Within DFT-HSE06, CsRbInBr5 (space group Pmmm) is found to have a volume of 42 Å³ per atom.